First-principles data

LDA gives zirconium titanium germanide (ZrTiGe2) [R-3m] a N(E) within ~0.2 eV of EF of 0.267 states/eV per atom and an energy relative to the P-6m2 phase of 10.90 meV/atom. WC gives tin antimonide (Sn3Sb2) [Pn-3m] ((001) plane strained biaxially by +1%) (remark: doubtful: the k-mesh, or the interpolation on it, may be too coarse) a N(E) within ~0.2 eV of EF of 0.311 states/eV per atom. PBEsol gives Ag3Zn3AlSn [Pm] (remark: doubtful) a N(E) within ~0.2 eV of EF of 0.285 states/eV per atom. LDA (VWN) predicts that rhodium antimonide (Rh2Sb) [Fm-3m] has a N(E) within ~0.2 eV of EF of 0.423 states/eV per atom and an average vF of 6.956 10⁵ m/s. PBEsol gives antiperovskite Mn3GaC (keeping the Mn3GaN lattice) a N(E) within ~0.2 eV of EF of 0.703 states/eV per atom, a spin polarization near the Fermi level of -36.34 % and a largest local magnetic moment (spin contribution) of 1.302 μB. Measurements on unstrained Mn3GaC (cubic, Pm-3m) find an ordered moment of 1.8 μB (for Mn, 4.2 K). WC gives nickel trialuminide (NiAl3) [I4/mmm] a N(E) within ~0.2 eV of EF of 0.497 states/eV per atom and an average vF of 6.775 10⁵ m/s. PBEsol gives titanium tungsten oxide (TiWO5) [Amm2] ((001) plane strained biaxially by +2.4%) (remark: doubtful: the average over energy may be far from the value at the Fermi level itself, and can even change the other way) a N(E) within ~0.2 eV of EF of 0.087 states/eV per atom. TPSS gives MoWP2I2 [P-6m2] a N(E) within ~0.2 eV of EF of 0.689 states/eV per atom.